Computed values

r²SCAN gives WLi3O3N in P63mc, hexagonal (temperature: 300) a lattice thermal conductivity along c at 300 K by the Boltzmann equation in r2SCAN of 17.44 W/(m K). r²SCAN gives Sm3Ga5SiO14 in P3 (temperature: 300) a lattice thermal conductivity along c at 300 K by the Boltzmann equation in r2SCAN of 1.73 W/(m K). r²SCAN predicts that CaH2 (calcium dihydride) in Fm-3m, cubic (temperature: 300) has a lattice thermal conductivity along c at 300 K by the Boltzmann equation in r2SCAN of 22.16 W/(m K). r²SCAN predicts that NbAu3Te4 in P-43m, cubic (temperature: 300) has a lattice thermal conductivity along c at 300 K by the Boltzmann equation in r2SCAN of 2.54 W/(m K). r²SCAN gives Sm2VO8P in Pc, monoclinic (temperature: 300) a lattice thermal conductivity along c at 300 K by the Boltzmann equation in r2SCAN of 2.41 W/(m K). r2SCAN+rVV10 predicts that TmPtOS2Cl in P-3m1 has a lattice thermal conductivity along c at 300 K by the Boltzmann equation in r2SCAN of 0.62 W/(m K). r²SCAN gives M'-YTaO4 in P2/c (temperature: 300) a lattice thermal conductivity along c at 300 K by the Boltzmann equation in r2SCAN of 7.61 W/(m K). r²SCAN gives TaUFrO6 in P21, monoclinic (temperature: 300) a lattice thermal conductivity along c at 300 K by the Boltzmann equation in r2SCAN of 1.40 W/(m K). r²SCAN gives BaHo2O4 in Pnma (temperature: 300) a lattice thermal conductivity along c at 300 K by the Boltzmann equation in r2SCAN of 3.91 W/(m K). r2SCAN+rVV10 gives AgDy3SiSe7 in P63, hexagonal (temperature: 300) a lattice thermal conductivity along c at 300 K by the Boltzmann equation in r2SCAN of 1.57 W/(m K). r²SCAN predicts that TiNaCs3O4 in Pnma, orthorhombic (temperature: 300) has a lattice thermal conductivity along c at 300 K by the Boltzmann equation in r2SCAN of 0.58 W/(m K). r²SCAN predicts that delafossite RhAgO2 in R-3m, rhombohedral (temperature: 300) has a lattice thermal conductivity along c at 300 K by the Boltzmann equation in r2SCAN of 39.20 W/(m K).